First-principles data

DFT (r2SCAN) run on Cu (Fm-3m), Ag-P pair (Ag on Cu's site and P on Cu's site), 108-site supercell, 2.68 Å apart, on lattice sites 2.53 Å apart, sharing 4 host neighbours finished: d_min(P-Cu) = 2.41 Å, off-center displacement of P = 0.16 Å